Formula, Space group, Case, Theory, Remark, Result
FeNiAs, "P-62m, No. 189", parallel (FM) spin order, TM, -, electronic DOS in a window of about ±0.2 eV centered on the Fermi energy 0.781 states/eV per atom; spin polarisation of the electronic states near the Fermi level -27.90 %; largest local magnetic moment (spin contribution) 1.955 μ_B
Rb2UBr6, "Fm-3m, No. 225", +4.5% (001) biaxial strain, PBEsol+SOC, doubtful, electronic DOS in a window of about ±0.2 eV centered on the Fermi energy 0.691 states/eV per atom